## TiNb2S4 [No. 12]
DFT (r2SCAN) results
ρλ along the worst axis: 107 ×10⁻¹⁶ Ω m²
degree of transport spin polarisation: 6 %